Task: estimate the r2SCAN+rVV10 result for a surface O atom (bonded to Al, and to C of the adsorbate; 2.0 Å below the adsorbate-free surface's top heavy atom) beside reacted CF2 (split into CF (on Al and O) and F (on Al)) on amorphous Al2O3 surface at a coverage of 7.2 F atoms per nm² (coverage 0.90 per nm²) (remark: one small patch, and a learned potential made the glass; the surface is metastable, as it has a lower form; other products may be lower).
Answer: internuclear distance of the oxygen-aluminum bond 1.86 Å and interatomic distance of the O-C bond (substrate to adsorbate) 1.23 Å

Task: estimate the r2SCAN result for O incorporated on the N sublattice in wurtzite AlN (P6_3mc) (charge -1, Cs symmetry).
Answer: shortest O–Al bond length at the defect 1.747 Å and net spin magnetic moment 0 μ_B